First-principles data

SnAuPr in P63/mmc by r2SCAN meta-GGA -> imaginary part of the interband dielectric function at 0.5 eV 19, imaginary part of the interband dielectric function at 0.75 eV 61, imaginary part of the interband dielectric function at 1 eV 33, imaginary part of the interband dielectric function at 1.25 eV 25, imaginary part of the interband dielectric function at 1.5 eV 28, imaginary part of the interband dielectric function at 2 eV 15